1. c-Si, complex of C at a substitutional site and an interstitial C atom, charge 0, spin 1, about D2d symmetry, nucleus: Si with 4 Si at 2.35 Å, 5.49 Å from the atom with the most spin, mean of 8 alike: PBEsol on HSE06 geometries (remark: the isotropic part lacks core polarization) isotropic ²⁹Si hyperfine coupling a -7.75 MHz, axial ²⁹Si hyperfine coupling b (A∥ = a + 2b) -0.51 MHz
2. 4H-SiC (P63mc), Zn on Si's site, 4H polytype, charge +1, spin 3/2, on the hexagonal site of Si, about C3v symmetry, nucleus: Si with 4 C at 1.87 to 1.88 Å, 1.87 Å from the atom with the most spin, mean of 3 alike: PBEsol on HSE06 geometries (remark: the isotropic part lacks core polarization) isotropic ²⁹Si hyperfine coupling a 4.01 MHz, axial ²⁹Si hyperfine coupling b (A∥ = a + 2b) -0.38 MHz
3. beta-Si3N4, vacant N site, charge +2, spin 1/2, on the N site with 3 Si at a mean 1.73 Å, about Cs symmetry, nucleus: Si with 3 N at 1.68 Å, 3.49 Å from the atom with the most spin: HSE (remark: this charge is never the stable one; the isotropic part lacks core polarization) isotropic ²⁹Si hyperfine coupling a -86.8 MHz, axial ²⁹Si hyperfine coupling b (A∥ = a + 2b) -13.5 MHz
4. low quartz (SiO2), complex of a Sn-for-Si substitution and a native O interstitial, charge +2, spin 1, about C1 symmetry, nucleus: Si with 4 O at 1.56 to 1.92 Å, 2.77 Å from the atom with the most spin: PBEsol on HSE06 geometries (remark: the isotropic part lacks core polarization) isotropic ²⁹Si hyperfine coupling a -13.3 MHz, axial ²⁹Si hyperfine coupling b (A∥ = a + 2b) -2.75 MHz